Simulation summary

compound & symmetry & method & result \\
\hline
Ta₄Nb₂Au₃C₃ & C2/c, #15 & r2SCAN & occupation n_5d per Ta atom 3.9; centre of gravity of the occupied Ta 5d states with respect to the Fermi energy -3.45 eV; occupation n_4d per Nb atom 4.1; centre of gravity of the occupied Nb 4d states with respect to the Fermi energy -3.23 eV; occupation n_5d per Au atom 9.5; centre of gravity of the occupied Au 5d states with respect to the Fermi energy -4.89 eV \\
Li₂PbGeSe₄ & Cm, #8 & r2SCAN & occupation n_6s per Pb atom 1.9; occupied Pb 6s band center relative to the valence band maximum -7.28 eV; occupation n_6p per Pb atom 1.5; occupation n_4s per Ge atom 1.3; occupied Ge 4s band center relative to the valence band maximum -9.31 eV; occupation n_4p per Ge atom 2.3 \\
Y₄IrTeSe₂ & P2/m, #10 & r2SCAN+rVV10 & occupation n_5p per Te atom 4.5; centre of gravity of the occupied Te 5p states with respect to the Fermi energy -4.24 eV; occupation n_4p per Se atom 4.7; centre of gravity of the occupied Se 4p states with respect to the Fermi energy -4.41 eV \\
SrLaAsO & Pmc2₁, #26 & r2SCAN+rVV10 & occupation n_5d per La atom 1.6; occupied La 5d band center relative to the valence band maximum -2.61 eV; occupation n_4f per La atom 0.2; occupied La 4f band center relative to the valence band maximum -2.09 eV; occupation n_4s per As atom 1.6; occupied As 4s band center relative to the valence band maximum -9.35 eV \\
CrRuAs & P-62m & r2SCAN & occupation n_4p per As atom 3.6; centre of gravity of the occupied As 4p states with respect to the Fermi energy -4.88 eV \\
K₃Na₂SnP₃ & Cmce, #64 & r2SCAN+rVV10 & occupation n_3p per K atom 6.0; occupied K 3p band center relative to the valence band maximum -14.39 eV; occupation n_5s per Sn atom 1.3; occupied Sn 5s band center relative to the valence band maximum -7.61 eV; occupation n_5p per Sn atom 2.4; occupation n_3p per P atom 4.4 \\
Na₃Ba₃As₂P & P-62m, #189 & r2SCAN+rVV10 & occupation n_5p per Ba atom 6.0; occupied Ba 5p band center relative to the valence band maximum -13.26 eV; occupation n_4s per As atom 1.8; occupied As 4s band center relative to the valence band maximum -8.97 eV; occupation n_4p per As atom 4.9; occupied As 4p band center relative to the valence band maximum -0.99 eV \\
ScZn₂In & Ama2, #40 & r2SCAN & occupation n_3d per Sc atom 2.2; centre of gravity of the occupied Sc 3d states with respect to the Fermi energy -1.75 eV; occupation n_3d per Zn atom 10; centre of gravity of the occupied Zn 3d states with respect to the Fermi energy -7.62 eV; occupation n_5s per In atom 1.3; centre of gravity of the occupied In 5s states with respect to the Fermi energy -6.32 eV \\
AlH₂P₃O₁₀ & P2₁/c, #14 & r2SCAN & occupation n_2p per O atom 5.0; occupied O 2p band center relative to the valence band maximum -2.95 eV \\
MgPdZn₂ & I4/mmm, #139 & r2SCAN & occupation n_4d per Pd atom 9.6; centre of gravity of the occupied Pd 4d states with respect to the Fermi energy -3.51 eV; occupation n_3d per Zn atom 10; centre of gravity of the occupied Zn 3d states with respect to the Fermi energy -7.68 eV \\
Ti₅Sn₃B & P6₃/mcm, #193 & r2SCAN & occupation n_3d per Ti atom 3.0; centre of gravity of the occupied Ti 3d states with respect to the Fermi energy -1.59 eV; occupation n_5s per Sn atom 1.4; centre of gravity of the occupied Sn 5s states with respect to the Fermi energy -7.95 eV; occupation n_5p per Sn atom 3.1; centre of gravity of the occupied Sn 5p states with respect to the Fermi energy -2.91 eV \\
Ca₂Pt₂Ag & Immm, #71 & r2SCAN & occupation n_5d per Pt atom 9.4; centre of gravity of the occupied Pt 5d states with respect to the Fermi energy -2.94 eV; occupation n_4d per Ag atom 9.9; centre of gravity of the occupied Ag 4d states with respect to the Fermi energy -4.92 eV \\